Simulation summary

r²SCAN run on B1 MgSe, iridium substitutional on magnesium (Ir_{Mg}), 1-in-16 replacement finished: substitution energy = 4.63 eV
MS-B86bl run on UPTe(100) [I4/mmm, no. 139], t_film = 8.0 Å (remark: doubtful: it includes the strain energy of another functional's geometry) finished: surface energy = 0.75 J/m2
LDA run on SrSnO₃ [Imma, no. 74] finished: calculated widest gap near the Fermi level = 1.670 eV, calculated gap between filled and empty levels = 1.670 eV; vs observed: SrSnO3 (orthorhombic, Pnma): optical gap 3.88 eV (powder, UV-Vis reflectance)
optPBE-vdW run on Pt₅TlP [P4/mmm, no. 123], neutral thallium on the platinum site (Tl_{Pt}) (11-fold site), supercell size: 28 atoms, reference: pure elements (remark: doubtful: it includes the strain energy of another functional's geometry) finished: formation energy = 2.84 eV
HSE06 run on Ta₃MoAs₄P₄ [Cm, no. 8] finished: density of states within about 0.4 eV of the Fermi level = 0.215 states/eV per atom
optPBE-vdW run on Hf4ZrTiN6 [P3] finished: density of states within about 0.4 eV of the Fermi level = 0.285 states/eV per atom
HSE06 run on Y₂CuGeBi [P6₃/mmc, no. 194], neutral missing copper atom (V_{Cu}), 30-atom supercell finished: density of states within about 0.4 eV of the Fermi level = 0.142 states/eV per atom
LDA run on NiCuAl(110) [I4mm, no. 107], t_film = 8.2 Å finished: work function = 4.95 eV
r2SCAN+SOC run on Ca2PdAl3 [P63/mmc] finished: density of states within about 0.4 eV of the Fermi level = 0.398 states/eV per atom
PBEsol+DMFT run on ScFe₅Ga₇ [Imm2, no. 44], neutral iron on the gallium site (Fe_{Ga}) (next to 4 Fe, 9 Ga and 1 Sc), 26-atom supercell finished: largest lasting moment of a d shell in the paramagnet = 2.443 μB, largest instantaneous moment of a d shell = 2.685 μB
r²SCAN run on Ca2SnSiO6 [C2/m] finished: volume = 10.8 Å³/atom
GGA-PBEsol run on Ca₂MgAg₄Al₃ [P4̄m2, no. 115], gallium substitutional on magnesium (Ga_{Mg}), 1-in-4 replacement (remark: doubtful) finished: substitution energy = -0.09 eV
HSE06 run on Pb₃Se₂Te(110) [P2/m, no. 10], t_film = 3.8 Å finished: ionization energy = 4.54 eV
r²SCAN run on Fe₅Al₂ [R3̄m, no. 166] finished: density of states within about 0.4 eV of the Fermi level = 0.567 states/eV per atom, spin polarisation near the Fermi level = -35.15 %, largest spin moment on one atom = 2.680 μB
r2SCAN+SOC run on Li₂UBr₆(110) [C2/m, no. 12], t_film = 11.4 Å finished: ionization energy = 5.91 eV
r²SCAN run on Ru₂Si(100) [C2/m, no. 12], t_film = 9.7 Å finished: work function = 4.10 eV
LDA run on Ta₂WGe₆ [C222, no. 21], gallium substitutional on germanium (Ga_{Ge}) (next to 5 Ge, 2 Ta and 3 W), 1-in-24 replacement (remark: doubtful: it includes the strain energy of another functional's geometry) finished: substitution energy = -0.35 eV
HSE06 run on VOF [P41212], (100) surface, 9.2 Å film finished: surface energy = 1.02 J/m2
r²SCAN run on ordered In₀.₈Ga₀.₂As₀.₆Sb₀.₄(112̄0) [R3m, no. 160], t_film = 6.6 Å finished: mean distance to the nearest neighbour = 2.630 Å, distance between the film's outermost nuclei = 5.242 Å, shortest distance between two atoms = 2.472 Å
r2SCAN+D3(BJ) run on LiIrBi2O6 [R3], neutral O vacancy (next to 1 Ir), 30-atom cell, from the pure elements finished: formation energy = 3.00 eV
MACE-MPA-0 (machine-learned potential) run on NbMoAlC [P6₃mc, no. 186], vanadium substitutional on molybdenum, 1-in-8 replacement finished: substitution energy = -0.96 eV
r2SCAN+rVV10 run on ordered W₀.₇₅Mo₀.₂₅STe [Cm, no. 8] finished: mean electron effective mass = 0.90 m_e
MS0 run on SrIr₄In₆(001) [I4̄2m, no. 121], t_film = 15.0 Å (remark: doubtful: it includes the strain energy of another functional's geometry) finished: surface energy = 1.43 J/m2
GGA-PBEsol run on Pd₂NiPt₃Si₄ [Amm2, no. 38] finished: density of states within about 0.4 eV of the Fermi level = 0.181 states/eV per atom, shear modulus (Hill average) = 47.73 GPa, Young's modulus (Hill average) = 133.0 GPa, highest zone-centre vibration of the computed cell = 432.1 cm⁻¹, energy of mixing from PdNi2Si2 and PdPt2Si2 in the P4/mbm structure = 14.05 meV/atom, Poisson's ratio (Hill average) = 0.393
PET-OMat-S (machine-learned potential) run on Zr₂Cu₂Zn [P4/mbm, no. 127], lithium substitutional on zinc (Li_{Zn}), 1-in-6 replacement finished: substitution energy = 0.88 eV
mBJ run on Mg₂TiO₄ [P4₁22, no. 91], gold substitutional on magnesium (Au_{Mg}) (4-fold site), 1-in-8 replacement finished: net spin moment of the cell = 1 μB, largest spin moment on one atom = 0.530 μB
GGA-PBEsol run on Ag3Sn4 [C2/m] finished: elastic Debye temperature = 177.2 K
r2SCAN+rVV10 run on Zn2TiO4 [Fd-3m], neutral Ti-on-Zn antisite, 28-atom cell, from the pure elements finished: formation energy = -1.74 eV
LDA run on Ge3Zr2TiO9 [P3], Ga substituting for Ge (site 2 of 3), 1 in 9 (remark: doubtful: it includes the strain energy of another functional's geometry) finished: substitution energy = 0.83 eV
HSEsol run on Ca5Ge3 [I4/mcm], Sb substituting for Ge (8-fold site), 1 in 12 finished: density of states within about 0.4 eV of the Fermi level = 0.169 states/eV per atom
GGA-PBEsol run on Mo₂RuCu(110) [P4mm, no. 99], t_film = 9.0 Å finished: density of states within about 0.2 eV of the Fermi level = 1.035 states/eV per atom
r²SCAN run on Hf₂Co₂Au(100) [P4/mbm, no. 127], t_film = 3.5 Å finished: work function = 4.03 eV